crystal, space group, functional, softest optical mode frequency at q = 0 (negative if unstable) [cm-1]
CBrN, Pmmn, r2SCAN+D3(BJ), 53.45
RbLiZnTe2, P3m1, r2SCAN meta-GGA, 50.28